Compound & Space group & System & Functional & Remark & Result \\
\hline
Ag2O9Ti4 & C2/m, monoclinic & Sr on the Ag site, site 4i at 0.06 0 0.16 & r²SCAN with HSE06 band edges & further charges may be stable & full width at half maximum of the emission band at 300 K for hole capture at charge 0 0.56 eV \\
α-silver antimony sulfide & C2/c, monoclinic & Ag interstitial & r²SCAN with HSE06 band edges & - & full width at half maximum of the emission band at 300 K for hole capture at charge -1 0.32 eV \\
lead iodide hydroxide (Pb(OH)I) & Pnma, orthorhombic & N on the O site & r²SCAN with HSE06 band edges & - & PL FWHM (300 K, electron capture, initial charge 0) 0.44 eV \\
GeMg2N4Sn & Pmn2_1, orthorhombic & Ni on the Sn site & r²SCAN with HSE06 band edges & - & full width at half maximum of the emission band at 300 K for hole capture at charge -1 0.36 eV \\
sodium thioarsenite (Na3AsS3) & P2_13, cubic & As-on-S antisite defect & r²SCAN with HSE06 band edges & - & PL FWHM (300 K, electron capture, initial charge 0) 0.44 eV \\
K3Na2SnP3 & Cmce & Al on Sn's site & r²SCAN+rVV10 with HSE06 band edges & further charges may be stable & PL FWHM (300 K, electron capture, initial charge 0) 0.33 eV \\
magnesium orthotellurate (Mg3TeO6) & R-3, rhombohedral & Cl on the O site, site 18f at 0.03 0.2 0.4 & r²SCAN with HSE06 band edges & - & full width at half maximum of the emission band at 300 K for hole capture at charge 0 0.80 eV \\
Rb2Zn2AsP & P-6m2 & Al on Zn's site, site 1f at 2/3 1/3 0.5 & r²SCAN+rVV10 with HSE06 band edges & - & full width at half maximum of the emission band at 300 K for hole capture at charge 0 0.37 eV \\
barium orthoarsenate (Ba3(AsO4)2) & R-3m, rhombohedral & Si on the As site & r²SCAN with HSE06 band edges & further charges may be stable & PL FWHM (300 K, electron capture, initial charge 0) 0.65 eV \\
4H-silicon carbide & P6_3mc, hexagonal & Cr interstitial & HSE06 hybrid DFT & - & PL FWHM (300 K, electron capture, initial charge +2) 0.44 eV \\
Li4O5U & I4/m, tetragonal & F on the O site, site 8h at 0.09 0.71 0 & r²SCAN with HSE06 band edges & - & full width at half maximum of the emission band at 300 K for hole capture at charge 0 0.66 eV \\
MgTe2Zn & I-42d, tetragonal & Te vacancy defect & r²SCAN+rVV10 with HSE06 band edges & further charges may be stable & PL FWHM (300 K, electron capture, initial charge +2) 0.50 eV \\